[Pb(C2H6O7P2)(H2O)3] in water, roughly square pyramidal, singlet, ligand bound by 2 phosphoryl O, protonated at alcohol O and phosphoryl O ×2; ligand, in any protonation state: 1-hydroxyethane-1,1-diphosphonate by ωB97M-V/SMD//B3LYP-D4 with no outer waters => lowest Wiberg bond order from Pb to the ligand's phosphoryl O 0.28, highest Wiberg bond order from Pb to the ligand's phosphoryl O 0.30, lowest Wiberg index between lead and an aqua ligand 0.16, maximum Pb–OH₂ Wiberg bond index 0.22